compound & system & functional & remark & result \\
\hline
Ni substituting for Si at the (131) twin boundary in C54 TiSi2 & substituting for Si 1.4 Å from the boundary plane, one solute atom per 0.73 nm², with a the shortest axis and c the longest & r²SCAN & not checked against measurements & energy of the segregated solute minus that of the solute on a substitutional site in bulk TiSi₂ -0.72 eV \\
Ru in place of Si at the coincidence-lattice heterointerface of C54 TiSi₂(001) and body-centred cubic Ta(110) & substituting on the most open Si site, one solute atom per 1.18 nm², matched at 6:15 surface cells, rotated by 10.7°, Ta strained by 1.6% and 0.2%, with a the shortest axis and c the longest & r²SCAN & not checked against measurements; an idealized interface, with no sites tried inside the Ta & energy of the segregated solute minus that of the solute on a substitutional site in bulk TiSi₂ -1.01 eV \\
Si substituting for Ti at the coincidence interface of C54 TiSi₂(001) with N-terminated wurtzite AlN(000-1) & 1 antisite/0.79 nm², supercell matching 4:9 surface cells, rotation θ = 0.1°, ε(AlN) = 2.5%, 1.9%, with a < b < c & PBEsol & not checked against measurements; an idealized interface, with no sites tried inside the AlN & E_seg,min (from a substitutional site in bulk TiSi₂, negative if bound) -2.82 eV \\
W substituting for Ti at the coherent interface of C54 TiSi2(001) with O-terminated α-quartz SiO2(0001) & one solute atom per 0.59 nm², matched at 1:1 surface cells, rotated by 0.1°, SiO2 strained by -2.9% and -3.4%, with a the shortest axis and c the longest & PBEsol & not checked against measurements; an idealized interface, with no sites tried inside the SiO2 & E_seg,min (from a substitutional site in bulk TiSi₂, negative if bound) 0.19 eV \\